crystal	case	theory	Hf–O distance for the bond formed in the reaction, in the product [angstrom]
α-cristobalite SiO2(101) with 4.9 single silanols per nm²	reaction O-Hf(NEtMe)3* + tBuOH → O-Hf(NEtMe)2(OtBu)* + HNEtMe (co-reactant's ligand exchange; following O-H* + Hf(NEtMe)4 → O-Hf(NEtMe)3* + HNEtMe; the grafted Hf is bonded to one O and one OH of the surface), 1.63 nm² cell	r2SCAN+rVV10	1.90